First-principles data

[GGA-PBEsol] Ti2NbAu2B4 (P-3m1): bulk modulus B = 207 GPa
[r2SCAN+U] GaAs3O9 (C2/c, #15): bulk modulus B = 64 GPa
[r2SCAN+U] CaNi3O6 (R-3, #148): bulk modulus B = 120 GPa
[r2SCAN meta-GGA] MnCoC (P2_1/c, #14): bulk modulus B = 189 GPa
[GGA-PBEsol] Sr2YNbO6 (strontium yttrium niobate) (P2_1/c, #14): bulk modulus B = 146 GPa
[r2SCAN meta-GGA] Ti3C2Bi (P6_3/mmc, #194): bulk modulus B = 143 GPa
[r2SCAN meta-GGA] LaPtIn2 (Cmcm, #63): bulk modulus B = 85 GPa
[r2SCAN meta-GGA] MoSi2-type HfPd2: bulk modulus B = 171 GPa
[r2SCAN meta-GGA] BaRuO3 (Pn-3): bulk modulus B = 136 GPa
[r2SCAN meta-GGA] ScAlB2O6 (C2/c, #15): bulk modulus B = 233 GPa
[r2SCAN+rVV10] ordered Ac2Te0.5S2.5 (Cc, #9): bulk modulus B = 58 GPa
[r2SCAN meta-GGA] Mn2RhAg (P4/mmm, #123): bulk modulus B = 121 GPa
[r2SCAN meta-GGA] ZrNi4In (F-43m, #216): bulk modulus B = 180 GPa
[r2SCAN+rVV10] In2Se5 (P21/m): bulk modulus B = 18 GPa
[r2SCAN meta-GGA] Ta7B2C6 (P-3m1): bulk modulus B = 336 GPa
[r2SCAN meta-GGA] Y8ThC2N4F6 (C2/m, #12): bulk modulus B = 131 GPa
[r2SCAN meta-GGA] PaCu2Si2 (I4/mmm, #139): bulk modulus B = 138 GPa
[r2SCAN+rVV10] Ta2O5 (Cmmm): bulk modulus B = 135 GPa
[r2SCAN meta-GGA] Nd7ThRu8O24 (Pm, #6): bulk modulus B = 201 GPa
[r2SCAN+rVV10] SrBi2Se4 (Imma, #74): bulk modulus B = 42 GPa
[r2SCAN meta-GGA] Co2NiGe3 (Pnma, #62): bulk modulus B = 151 GPa
[r2SCAN+U] NaMn2FeO6 (C2/m, #12): bulk modulus B = 69 GPa
[r2SCAN meta-GGA] ZrPdZn (P6_3/mmc, #194): bulk modulus B = 135 GPa
[r2SCAN+rVV10] Ba2TaAs3 (C2/c, #15): bulk modulus B = 41 GPa
[r2SCAN meta-GGA] LaYRu4Si4 (P4/mmm, #123): bulk modulus B = 140 GPa
[r2SCAN meta-GGA] In4Ga3O9(AsO4) (R-3, #148): bulk modulus B = 108 GPa
[r2SCAN meta-GGA] Ti8O15 (C2/m, #12): bulk modulus B = 82 GPa
[r2SCAN+U] RuO4 (ruthenium tetroxide) (C2/c, #15): bulk modulus B = 10 GPa
[r2SCAN meta-GGA] Mg7Sn8GeF48 (R-3): bulk modulus B = 21 GPa
[r2SCAN+rVV10] Ba3Ti2O6Br (P4/nmm): bulk modulus B = 76 GPa
[r2SCAN meta-GGA] Zr12CdTlC6Te4 (P3, #143): bulk modulus B = 129 GPa
[r2SCAN meta-GGA] TaRh3Al2 (P4/mmm, #123): bulk modulus B = 232 GPa